Calculated properties

[GGA-PBEsol] C54 titanium disilicide, substitutional chromium impurity at the silicon site (CrSi), 1/24 substitution: electronic density of states near the Fermi level (within about 0.4 eV) = 0.439 states/eV per atom
[rVV10] Ti₃Se₂ (space group I4/mmm), substitutional chlorine impurity at the selenium site (ClSe), 1/10 substitution: electronic density of states near the Fermi level (within about 0.4 eV) = 0.666 states/eV per atom